DFT results

Task: estimate the PBE0 result for Cr2F8InLi (No. 97) (magnetic ordering: ferromagnetic).
Answer: net magnetization 0.67 μB/atom

Q: What does DFT (PBEsol) give for YSc3Ga3N7 (R3m)?
A: The mean atomic volume is 10.9 A^3/atom.